Task: estimate the r2SCAN0 result for AlGa2In2N6Sc [No. 8] (remark: doubtful: it includes the strain energy of another functional's geometry).
Answer: energy of mixing from ScIn2Ga3N6 and ScIn2Al3N6 in the Cm structure -1.226 meV/atom